Q: What does r²SCAN+rVV10 give for the reaction Ta(NMe2)5 → Ta(NMe2)4* + NMe2* (Ta(NMe2)5 = pentakis(dimethylamido)tantalum) on clean W(110) surface (lateral cell area: 1.13 nm²)?
A: The Bader charge of the reacting W atom at the transition state is 0.34 e, the Bader charge of the reacting Ta atom at the transition state is 2.11 e and the Bader charge of the reacting N atom at the transition state is -1.18 e.

Q: What does r²SCAN+rVV10 give for the reaction [C2H3O2]* + HfCl4 → Cl* + [C2H3O2]HfCl3 at a full inhibitor layer of acetic acid (bound by AcOH + OH* → C2H3O2* + H2O; 3.4 per nm²) on amorphous WO3 surface bearing 4.1 OH groups per square nanometer, a model of the native oxide on W metal (lateral cell area: 1.46 nm²) (remark: an unconfirmed saddle; one patch of a glass that a learned potential made)?
A: The Bader charge of the reacting W atom at the transition state is 3.02 e, the Bader charge of the reacting O atom at the transition state is -1.26 e, the Bader charge of the reacting Hf atom at the transition state is 2.52 e and the Bader charge of the reacting Cl atom at the transition state is -0.66 e.

Task: estimate the r²SCAN+rVV10 result for the reaction O-WF5* + BEt3 → O-WEtF4* + BEt2F (ligand swap with a co-reactant; following O-H* + WF6 → O-WF5* + HF; the grafted W is bonded to one O of the surface) on α-cristobalite SiO2(101) surface with a single-silanol density of 4.9 nm⁻² (1.63 nm² slab cell).
Answer: Bader charge of the reacting W atom at the transition state 3.31 e, Bader charge of the reacting F atom at the transition state -0.75 e, Bader charge of the reacting B atom at the transition state 2.04 e and Bader charge of the reacting C atom at the transition state -0.62 e

Q: What does r²SCAN+rVV10 give for the reaction O-H* + WCl5 → O-WCl4* + HCl (first ligand exchange) on hydroxylated (0001) surface of α-Al2O3 with a bridging OH density of 15.3 nm⁻² (1.37 nm² slab cell) (remark: the saddle covers only part of the step)?
A: The Bader charge of the reacting W atom at the transition state is 2.44 e and the Bader charge of the reacting Cl atom at the transition state is -0.60 e.